First-principles data

(100) RbO2F2 surface [C2/m], film thickness 13.3 Å
functional: PBEsol
mean distance to the closest neighbouring atom: 1.802 Å
geometric slab thickness excluding atomic radii: 10.76 Å
minimum distance between any two atoms: 1.174 Å

(010) ordered Sc0.5In0.5N surface [Pmma], film thickness 8.1 Å
functional: r2SCAN
mean distance to the closest neighbouring atom: 2.159 Å
geometric slab thickness excluding atomic radii: 6.455 Å
minimum distance between any two atoms: 2.075 Å

Ti2Si [P63/mmc], (10-10) surface, 3.8 Å film
functional: r2SCAN
mean distance to the closest neighbouring atom: 2.562 Å
geometric slab thickness excluding atomic radii: 2.660 Å
minimum distance between any two atoms: 2.519 Å

(110) MgY2Se3 surface [I4/mmm], film thickness 11.2 Å
functional: r2SCAN
mean distance to the closest neighbouring atom: 2.732 Å
geometric slab thickness excluding atomic radii: 9.095 Å
minimum distance between any two atoms: 2.605 Å

RuAl8 [I4/mmm], (101) surface, 14.2 Å film
functional: r2SCAN
mean distance to the closest neighbouring atom: 2.651 Å
geometric slab thickness excluding atomic radii: 12.85 Å
minimum distance between any two atoms: 2.566 Å

(100) Ir2CoZn surface [I-4m2], film thickness 9.2 Å
functional: r2SCAN
mean distance to the closest neighbouring atom: 2.564 Å
geometric slab thickness excluding atomic radii: 7.692 Å
minimum distance between any two atoms: 2.512 Å

HgZn4Se2Te3 [R3m], (11-20) surface, 6.3 Å film
functional: HSE06
mean distance to the closest neighbouring atom: 2.546 Å
geometric slab thickness excluding atomic radii: 5.150 Å
minimum distance between any two atoms: 2.408 Å

HfVS2Se2 [C2/m], 2D form, 2 layers thick
functional: rVV10
mean distance to the closest neighbouring atom: 2.492 Å
separation of the outermost nuclei along the surface normal: 9.151 Å
mean interlayer d-spacing: 5.966 Å

ErPdGa [Pnma], (001) surface, 3.8 Å film
functional: PBEsol
mean distance to the closest neighbouring atom: 2.578 Å
geometric slab thickness excluding atomic radii: 2.800 Å
minimum distance between any two atoms: 2.507 Å

(0001) Ti2TaMo2 surface [R-3m], film thickness 4.6 Å
functional: r2SCAN
mean distance to the closest neighbouring atom: 2.490 Å
geometric slab thickness excluding atomic radii: 3.214 Å
minimum distance between any two atoms: 2.430 Å

(001) ScAgTe2 surface [P-421m], film thickness 4.6 Å
functional: HSE06
mean distance to the closest neighbouring atom: 2.859 Å
geometric slab thickness excluding atomic radii: 2.959 Å
minimum distance between any two atoms: 2.859 Å

VWGeSi3 [P4mm], (110) surface, 9.0 Å film
functional: r2SCAN
mean distance to the closest neighbouring atom: 2.507 Å
geometric slab thickness excluding atomic radii: 7.261 Å
minimum distance between any two atoms: 2.388 Å